Crystal  Symmetry  System  expt.  Method  Remark  Result
tetragonal LiAlTe2  I-42d, #122  Zn atom occupying an Al lattice site, substituted fraction x = 1/10  -  LDA  doubtful: it includes the strain energy of another functional's geometry  substitution energy 1.34 eV
V2Cr3  I4/mmm  neutral V-on-Cr antisite (14-fold site), 25-atom cell  -  r2SCAN  -  mean outward shift of the defect site's first shell of neighbours 0.011 Å; largest shift of a host atom 0.021 Å
tetragonal BaAuAgGe2  I-4m2, #119  neutral Au vacancy, 25-atom simulation cell  -  r2SCAN+SOC  -  density of states within about 0.4 eV of the Fermi level 0.377 states/eV per atom
orthorhombic Au3Sb2  Pbam, #55  (010) surface plane, d_slab = 8.4 Å  -  HSE06  -  work function 4.65 eV
Mn5Al  Cmmm  (100) surface, 3.9 Å film  -  PBEsol  doubtful  mean distance to the nearest neighbour 2.335 Å; distance between the film's outermost nuclei 2.413 Å; shortest distance between two atoms 2.211 Å
Rb2HgO2  I4/mmm  Ga substituting for Hg, 1 in 9  -  r2SCAN+rVV10  -  net spin moment of the cell 1 μB; largest spin moment on one atom 0.139 μB
rhombohedral Pb8SSe3Te4  R-3m, #166  -  -  TASK  -  calculated widest gap near the Fermi level 1.547 eV; calculated gap between filled and empty levels 1.547 eV
NbNiSi  P4/nmm  -  -  r2SCAN  -  volume 13.5 Å³/atom
orthorhombic Pd6Au5Al  Immm, #71  (001) surface plane, d_slab = 18.7 Å  -  HISS  doubtful: it includes the strain energy of another functional's geometry  surface energy 1.11 J/m2
Sc3FeC4  Immm  (010) surface, 4.3 Å film  -  r2SCAN  -  work function 3.47 eV
monoclinic ZnMoO4  C2/m, #12  F atom occupying an O lattice site (site 3 of 5), substituted fraction x = 1/16  -  DD-PBE0  -  calculated gap between filled and empty levels 2.940 eV; net spin moment of the cell 1 μB; largest spin moment on one atom 0.469 μB
triclinic KCr3O8  P-1, #2  neutral O vacancy (site 2 of 3), 36-atom simulation cell  -  SCAN+rVV10  -  net spin moment of the cell 11 μB; largest spin moment on one atom 2.736 μB
orthorhombic Ir3RuO8  Immm, #71  -  -  r2SCAN  -  density of states within about 0.4 eV of the Fermi level 0.457 states/eV per atom; shear modulus (Hill average) 108.9 GPa; Young's modulus (Hill average) 291.0 GPa; energy of mixing from RuO2 and IrO2 in the P42/mnm structure -8.433 meV/atom; Poisson's ratio (Hill average) 0.336; longitudinal speed of sound in a polycrystal 6.464 km/s
tetragonal AgZnCdTlS4  I-4, #82  -  -  r2SCAN  -  bulk modulus 62 GPa
cubic Mg2NiAg  Fm-3m, #225  Au atom occupying an Ag lattice site, substituted fraction x = 1/8  -  HSE06  -  density of states within about 0.4 eV of the Fermi level 0.322 states/eV per atom
TaTi2O6  P42/mnm  (001) surface, 13.4 Å film  -  HSEsol  doubtful: this k-mesh is coarse for a metal  work function 3.22 eV
RbAuCl4  C2/c  Se substituting for Cl (4-fold site), 1 in 24  -  PBEsol  -  net spin moment of the cell 1 μB; largest spin moment on one atom 0.501 μB
Pd6AgGa2  Fmmm  -  -  r2SCAN  -  bulk modulus 161 GPa
ScIrGa2  -  (110) film, about 8 Å thick (on the ordered crystal's own axes), with Mg for the outermost Sc  -  PBEsol  -  work function 3.88 eV
cubic MgZrF6  -  Bi atom occupying a Zr lattice site, substituted fraction x = 1/4  -  r2SCAN  -  lattice constant a 7.921 Å; mean distance from the doped site to its 6 nearest neighbours 2.128 Å; change in volume per atom -2.211 %
tetragonal Mg3BN3  P4/mmm, #123  O atom occupying a N lattice site (6-fold site), substituted fraction x = 1/24  -  HSE06  -  calculated widest gap near the Fermi level 1.139 eV; calculated gap between filled and empty levels 0.000 eV
tetragonal Sc2TiNbGe2  P-4m2, #115  -  -  r2SCAN  -  volume 18.8 Å³/atom
monoclinic ordered WTe1.75S0.25  Pm, #6  -  -  vdW-DF2  doubtful: it includes the strain energy of another functional's geometry  energy of mixing from WTe2 and WS2 in the Pmn21 structure 39.18 meV/atom
Ti2O3  Immm  Zr substituting for Ti, 7.14% Zr  -  r2SCAN  -  lattice constant a 2.989 Å; lattice constant b 3.946 Å; lattice constant c 9.101 Å; mean distance from the doped site to its 6 nearest neighbours 2.100 Å; change in volume per atom 2.216 %
θ-Al2O3  C2/m, #12  (100) surface plane, d_slab = 11.5 Å  Al2O3 (phase not stated): mean surface energy = 0.905 J/m² (polycrystal)  r2SCAN  -  surface energy 0.80 J/m2
chalcopyrite CuBSe2  -  (110) surface plane, d_slab = 7.4 Å  -  TASK  -  calculated smallest direct gap 1.724 eV
hexagonal LaNiZn  P-62m, #189  -  -  PBEsol  -  volume 19.0 Å³/atom
trigonal Ta2W3MoN6  P3m1, #156  neutral N vacancy (next to 3 Mo and 1 W), 48-atom simulation cell  -  r2SCAN+SOC  -  density of states within about 0.4 eV of the Fermi level 0.525 states/eV per atom
orthorhombic Ca6Zn5Ga  Cmmm, #65  neutral Zn vacancy (site 1 of 3), 36-atom simulation cell  -  r2SCAN  -  density of states within about 0.4 eV of the Fermi level 0.596 states/eV per atom
tetragonal Fe13Co2Ni  P4/mmm, #123  Mn atom occupying a Co lattice site (site 1 of 2), substituted fraction x = 1/4  -  MACE-MPA-0 (machine-learned potential)  -  substitution energy 0.22 eV
tetragonal Fe2Si  P4/mmm, #123  -  -  PBEsol  -  lattice constant a 2.768 Å; lattice constant c 8.174 Å
hexagonal VCu2  P6/mmm, #191  (10-11) surface plane, d_slab = 10.0 Å  -  LDA  doubtful: it includes the strain energy of another functional's geometry  surface energy 2.32 J/m2